Calculated properties

1. ScGe(001)/AlN(10-10) interface: r2SCAN+rVV10 with HSE06 band edges (remark: this method failed a lab check: a barrier's change between two metals on one substrate) electron barrier height 2.47 eV, hole barrier height 3.18 eV
2. IrO2/Si(111) interface: r2SCAN with HSE06 band edges (remark: this method failed a lab check: a barrier's change between two nitrides or other such compounds on Si or Ge) electron barrier height 0.565 eV, hole barrier height 0.554 eV